ditellurium pentoxide (Te2O5) (P21) by DD-r²SCANH with spin-orbit coupling -> energy by which the lowest direct gap exceeds the band gap with the DD-r2SCANH functional 0.20 eV
In2CdGeN4 (I-42m) by DD-r²SCANH with spin-orbit coupling -> energy by which the lowest direct gap exceeds the band gap with the DD-r2SCANH functional 0.00 eV
ordered CdSe0.8S0.2 (P3m1) by DD-r²SCANH with spin-orbit coupling -> energy by which the lowest direct gap exceeds the band gap with the DD-r2SCANH functional 0.00 eV
Ga2Si2O7 (C2/c) by DD-r²SCANH with spin-orbit coupling -> energy by which the lowest direct gap exceeds the band gap with the DD-r2SCANH functional 0.00 eV